DFT results

C18H12N2O (space group Pc) by r2SCAN+rVV10 => per-atom electron population of the occupied C(2p) states 2.7, centre of gravity of the occupied C 2p states with respect to the top of the valence band -4.90 eV, per-atom electron population of the occupied H(1s) states 0.7, centre of gravity of the occupied H 1s states with respect to the top of the valence band -5.81 eV, per-atom electron population of the occupied O(2p) states 4.6, centre of gravity of the occupied O 2p states with respect to the top of the valence band -3.18 eV
Tl2Se2O5 (space group P1) by r2SCAN meta-GGA => per-atom electron population of the occupied O(2p) states 4.8, centre of gravity of the occupied O 2p states with respect to the top of the valence band -2.72 eV
KEuPSe4 (space group P21/m) by r2SCAN+rVV10 => per-atom electron population of the occupied Se(4p) states 4.6, centre of gravity of the occupied Se 4p states with respect to the top of the valence band -3.62 eV
Ca3Mg7Pd4 (space group C2/m) by r2SCAN meta-GGA => per-atom electron population of the occupied Pd(4d) states 9.7, Pd 4d-band center vs. EF (occupied states) -3.13 eV
CsBSe3 (space group P21/c) by r2SCAN+rVV10 => per-atom electron population of the occupied Cs(5p) states 6.0, centre of gravity of the occupied Cs 5p states with respect to the top of the valence band -8.37 eV, per-atom electron population of the occupied B(2p) states 2.3, per-atom electron population of the occupied Se(4p) states 4.3, centre of gravity of the occupied Se 4p states with respect to the top of the valence band -2.80 eV
CuTiF6 (space group P-1) by r2SCAN+U => per-atom electron population of the occupied Cu(3d) states 9.0, centre of gravity of the occupied Cu 3d states with respect to the top of the valence band -2.71 eV, per-atom electron population of the occupied Ti(3d) states 1.7, centre of gravity of the occupied Ti 3d states with respect to the top of the valence band -3.87 eV, per-atom electron population of the occupied F(2p) states 5.6, centre of gravity of the occupied F 2p states with respect to the top of the valence band -2.86 eV
LuScCoSi2 (space group C2/m) by r2SCAN meta-GGA => per-atom electron population of the occupied Co(3d) states 8.0, Co 3d-band center vs. EF (occupied states) -1.99 eV, per-atom electron population of the occupied Si(3p) states 3.1, Si 3p-band center vs. EF (occupied states) -3.21 eV
LaY2Mg3Ir2Pd (space group Amm2) by r2SCAN meta-GGA => per-atom electron population of the occupied Ir(5d) states 8.3, Ir 5d-band center vs. EF (occupied states) -2.42 eV, per-atom electron population of the occupied Pd(4d) states 9.6, Pd 4d-band center vs. EF (occupied states) -3.48 eV
ScZr3 (space group P63/mmc) by r2SCAN meta-GGA => per-atom electron population of the occupied Sc(3d) states 1.8, Sc 3d-band center vs. EF (occupied states) -1.21 eV, per-atom electron population of the occupied Zr(4d) states 3.1, Zr 4d-band center vs. EF (occupied states) -1.27 eV
Pt6AuIn (space group P4/mmm) by r2SCAN meta-GGA => per-atom electron population of the occupied Pt(5d) states 9.0, Pt 5d-band center vs. EF (occupied states) -3.11 eV, per-atom electron population of the occupied Au(5d) states 9.6, Au 5d-band center vs. EF (occupied states) -4.45 eV, per-atom electron population of the occupied In(5s) states 1.1, In 5s-band center vs. EF (occupied states) -7.27 eV
La3Mg3Ni2 (space group C2/m) by r2SCAN meta-GGA => per-atom electron population of the occupied La(5d) states 2.7, La 5d-band center vs. EF (occupied states) -1.54 eV, per-atom electron population of the occupied La(4f) states 0.2, La 4f-band center vs. EF (occupied states) -1.26 eV, per-atom electron population of the occupied Ni(3d) states 8.9, Ni 3d-band center vs. EF (occupied states) -1.89 eV
Sr2GaRhO5 (space group Cmc21) by r2SCAN meta-GGA => per-atom electron population of the occupied O(2p) states 5.1, centre of gravity of the occupied O 2p states with respect to the top of the valence band -3.33 eV
Y4PtZn (space group F-43m) by r2SCAN meta-GGA => per-atom electron population of the occupied Y(4d) states 2.1, Y 4d-band center vs. EF (occupied states) -1.53 eV, per-atom electron population of the occupied Pt(5d) states 8.9, Pt 5d-band center vs. EF (occupied states) -3.84 eV, per-atom electron population of the occupied Zn(3d) states 10, Zn 3d-band center vs. EF (occupied states) -6.90 eV
Ti5Sn2Sb (space group Pbam) by r2SCAN meta-GGA => per-atom electron population of the occupied Ti(3d) states 3.0, Ti 3d-band center vs. EF (occupied states) -1.44 eV, per-atom electron population of the occupied Sn(5s) states 1.4, Sn 5s-band center vs. EF (occupied states) -8.05 eV, per-atom electron population of the occupied Sn(5p) states 3.1, Sn 5p-band center vs. EF (occupied states) -3.01 eV
Zr9Cu2P4 (space group P4/mbm) by r2SCAN meta-GGA => per-atom electron population of the occupied Zr(4d) states 3.2, Zr 4d-band center vs. EF (occupied states) -1.79 eV, per-atom electron population of the occupied Cu(3d) states 9.6, Cu 3d-band center vs. EF (occupied states) -3.71 eV, per-atom electron population of the occupied P(3p) states 3.8, P 3p-band center vs. EF (occupied states) -4.09 eV
ussingite (Na2AlSi3O8(OH)) by r2SCAN meta-GGA => per-atom electron population of the occupied Al(3p) states 0.7, centre of gravity of the occupied Al 3p states with respect to the top of the valence band -3.56 eV, per-atom electron population of the occupied H(1s) states 0.4, centre of gravity of the occupied H 1s states with respect to the top of the valence band -6.05 eV, per-atom electron population of the occupied Si(3p) states 0.9, centre of gravity of the occupied Si 3p states with respect to the top of the valence band -4.31 eV
C12H14O6 (space group P21/c) by r2SCAN+rVV10 => per-atom electron population of the occupied C(2p) states 2.6, centre of gravity of the occupied C 2p states with respect to the top of the valence band -5.39 eV, per-atom electron population of the occupied H(1s) states 0.7, centre of gravity of the occupied H 1s states with respect to the top of the valence band -5.76 eV, per-atom electron population of the occupied O(2p) states 4.5, centre of gravity of the occupied O 2p states with respect to the top of the valence band -4.57 eV
Co3Mn3Sn2O16 (space group Cm) by r2SCAN+U => per-atom electron population of the occupied Co(3d) states 6.9, centre of gravity of the occupied Co 3d states with respect to the top of the valence band -3.28 eV, per-atom electron population of the occupied Mn(3d) states 4.8, centre of gravity of the occupied Mn 3d states with respect to the top of the valence band -3.66 eV, per-atom electron population of the occupied Sn(5s) states 0.6, centre of gravity of the occupied Sn 5s states with respect to the top of the valence band -6.46 eV
Ba2Pd4Sn3As (space group P-4m2) by r2SCAN meta-GGA => per-atom electron population of the occupied Sn(5p) states 2.9, Sn 5p-band center vs. EF (occupied states) -2.61 eV, per-atom electron population of the occupied As(4s) states 1.8, As 4s-band center vs. EF (occupied states) -10.85 eV, per-atom electron population of the occupied As(4p) states 3.8, As 4p-band center vs. EF (occupied states) -2.96 eV
NiPt2Sn8 (space group P-1) by r2SCAN meta-GGA => per-atom electron population of the occupied Sn(5p) states 2.4, Sn 5p-band center vs. EF (occupied states) -3.35 eV
C11H14N2O4 (space group P21) by r2SCAN+rVV10 => per-atom electron population of the occupied N(2p) states 3.4, centre of gravity of the occupied N 2p states with respect to the top of the valence band -4.95 eV
CeBePuN3 (space group P21/m) by r2SCAN meta-GGA => per-atom electron population of the occupied Ce(5d) states 1.5, Ce 5d-band center vs. EF (occupied states) -3.62 eV, per-atom electron population of the occupied Ce(4f) states 1.1, Ce 4f-band center vs. EF (occupied states) -1.05 eV, per-atom electron population of the occupied Pu(6d) states 1.5, Pu 6d-band center vs. EF (occupied states) -3.64 eV
SrMgPdGa2 (space group Imm2) by r2SCAN meta-GGA => per-atom electron population of the occupied Pd(4d) states 9.5, Pd 4d-band center vs. EF (occupied states) -3.18 eV, per-atom electron population of the occupied Ga(4s) states 1.3, Ga 4s-band center vs. EF (occupied states) -6.17 eV, per-atom electron population of the occupied Ga(4p) states 2.7, Ga 4p-band center vs. EF (occupied states) -2.30 eV
TlPb2LaBr8 (space group P2/m) by r2SCAN+rVV10 => per-atom electron population of the occupied La(5d) states 1.6, per-atom electron population of the occupied La(4f) states 0.2, centre of gravity of the occupied La 4f states with respect to the top of the valence band -1.51 eV, per-atom electron population of the occupied Br(4p) states 5.4, centre of gravity of the occupied Br 4p states with respect to the top of the valence band -1.88 eV